VSi2 (space group P6222), H trapped at a vacancy of Si, H next to 2 V and 1 Si by r²SCAN (remark: not checked against measurements) -> interstitial H–vacancy binding energy without zero-point correction (positive = attractive) 1.01 eV, binding energy E_b between the vacancy and the H interstitial (zero-point vibrations included, positive if binding is favourable) 1.07 eV
O2 Ru1 (space group P42/mnm), one H atom captured by the Ru monovacancy, hydrogen with 1 O in its first coordination shell by r²SCAN+rVV10 on rescaled r²SCAN geometries (remark: not checked against measurements; run without spin, though r2SCAN would give the crystal moments) -> interstitial H–vacancy binding energy without zero-point correction (positive = attractive) 1.38 eV
Os (space group P63/mmc), H at a vacancy trap site, hydrogen with 3 Os in its first coordination shell by r²SCAN+rVV10 on rescaled r²SCAN geometries -> interstitial H–vacancy binding energy without zero-point correction (positive = attractive) 0.97 eV, H–vacancy binding energy (relative to interstitial H, positive for attraction, with r2SCAN ZPE correction) 0.96 eV
Au (space group Fm-3m), H trapped at a vacancy, H next to 3 Au by RPBE on rescaled r²SCAN geometries -> interstitial H–vacancy binding energy without zero-point correction (positive = attractive) 0.31 eV, H–vacancy binding energy (relative to interstitial H, positive for attraction, with r2SCAN ZPE correction) 0.29 eV
Al1 Ni1 (space group Pm-3m), one H atom captured by the Al monovacancy, H with 2 Ni and 2 Al neighbors, one Ni having left its site to become an antisite on the Al sublattice by PBEsol on rescaled r²SCAN geometries (remark: not checked against measurements; the lone vacancy reconstructs, with one Ni atom moved from its own site to a site of Al) -> interstitial H–vacancy binding energy without zero-point correction (positive = attractive) 0.64 eV, H–vacancy binding energy (relative to interstitial H, positive for attraction, with r2SCAN ZPE correction) 0.63 eV
Si2 Ti1 (space group Cmcm), one H atom captured by the Ti monovacancy, H with 2 Si and 2 Ti neighbors by r²SCAN (remark: not checked against measurements) -> interstitial H–vacancy binding energy without zero-point correction (positive = attractive) 0.34 eV, binding energy E_b between the vacancy and the H interstitial (zero-point vibrations included, positive if binding is favourable) 0.37 eV
Rh (space group Fm-3m), H trapped at a vacancy, H next to 3 Rh by PBEsol on rescaled r²SCAN geometries -> interstitial H–vacancy binding energy without zero-point correction (positive = attractive) 0.48 eV, H–vacancy binding energy (relative to interstitial H, positive for attraction, with r2SCAN ZPE correction) 0.44 eV
Al3 Nb1 (space group I4/mmm), one H atom captured by the Nb monovacancy, hydrogen with 4 Al in its first coordination shell by r²SCAN+rVV10 on rescaled r²SCAN geometries (remark: not checked against measurements) -> interstitial H–vacancy binding energy without zero-point correction (positive = attractive) 0.21 eV, H–vacancy binding energy (relative to interstitial H, positive for attraction, with r2SCAN ZPE correction) 0.26 eV
N1 V1 (space group P-6m2), H at a vacancy trap on the V sublattice, hydrogen with 1 N in its first coordination shell by RPBE on rescaled r²SCAN geometries (remark: not checked against measurements) -> interstitial H–vacancy binding energy without zero-point correction (positive = attractive) 0.54 eV, H–vacancy binding energy (relative to interstitial H, positive for attraction, with r2SCAN ZPE correction) 0.55 eV
Al2 Pt1 (space group Fm-3m), one H atom captured by the Pt monovacancy, hydrogen with 2 Al in its first coordination shell by RPBE on rescaled r²SCAN geometries (remark: not checked against measurements) -> interstitial H–vacancy binding energy without zero-point correction (positive = attractive) 0.56 eV, H–vacancy binding energy (relative to interstitial H, positive for attraction, with r2SCAN ZPE correction) 0.57 eV
Ni3Al (space group Pm-3m), H trapped at a vacancy of Al, H next to 5 Ni, one Ni atom moved from its own site to a site of Al by PBEsol on rescaled r²SCAN geometries (remark: not checked against measurements; run without spin, though r2SCAN would give the crystal moments; run without spin, though it lies lower with spin) -> interstitial H–vacancy binding energy without zero-point correction (positive = attractive) 0.33 eV, H–vacancy binding energy (relative to interstitial H, positive for attraction, with r2SCAN ZPE correction) 0.34 eV
Mo1 N1 (space group Pnma), one H atom captured by the N monovacancy, hydrogen with 6 Mo in its first coordination shell by RPBE on rescaled r²SCAN geometries (remark: not checked against measurements) -> interstitial H–vacancy binding energy without zero-point correction (positive = attractive) 2.22 eV, H–vacancy binding energy (relative to interstitial H, positive for attraction, with r2SCAN ZPE correction) 2.34 eV
Al (space group Fm-3m), H trapped at a vacancy, H next to 3 Al by r²SCAN+rVV10 on rescaled r²SCAN geometries -> interstitial H–vacancy binding energy without zero-point correction (positive = attractive) 0.46 eV, H–vacancy binding energy (relative to interstitial H, positive for attraction, with r2SCAN ZPE correction) 0.47 eV
Ni3 Si1 (space group Pm-3m), one H atom captured by the Si monovacancy, hydrogen with 3 Ni in its first coordination shell by RPBE on rescaled r²SCAN geometries (remark: not checked against measurements) -> interstitial H–vacancy binding energy without zero-point correction (positive = attractive) 0.29 eV, H–vacancy binding energy (relative to interstitial H, positive for attraction, with r2SCAN ZPE correction) 0.28 eV
C1 N1 Ti2 (space group I41/amd), one H atom captured by the N monovacancy, hydrogen with 6 Ti in its first coordination shell by PBEsol on rescaled r²SCAN geometries (remark: not checked against measurements) -> interstitial H–vacancy binding energy without zero-point correction (positive = attractive) 2.11 eV, H–vacancy binding energy (relative to interstitial H, positive for attraction, with r2SCAN ZPE correction) 2.27 eV
HfC (space group Fm-3m), H trapped at a vacancy of Hf, H next to 5 Hf, host C displaced off the lattice sites by RPBE on rescaled r²SCAN geometries (remark: not checked against measurements; the lone vacancy reconstructs, with host C displaced off the lattice sites) -> interstitial H–vacancy binding energy without zero-point correction (positive = attractive) 1.90 eV, H–vacancy binding energy (relative to interstitial H, positive for attraction, with r2SCAN ZPE correction) 2.05 eV
Ta (space group Im-3m), H at a vacancy trap site, hydrogen with 5 Ta in its first coordination shell by PBEsol on rescaled r²SCAN geometries -> interstitial H–vacancy binding energy without zero-point correction (positive = attractive) 0.35 eV, H–vacancy binding energy (relative to interstitial H, positive for attraction, with r2SCAN ZPE correction) 0.44 eV
Al1 Mo3 (space group Pm-3n), one H atom captured by the Mo monovacancy, H with 3 Mo and 1 Al neighbors by r²SCAN+rVV10 on rescaled r²SCAN geometries (remark: not checked against measurements) -> interstitial H–vacancy binding energy without zero-point correction (positive = attractive) 0.87 eV, H–vacancy binding energy (relative to interstitial H, positive for attraction, with r2SCAN ZPE correction) 0.90 eV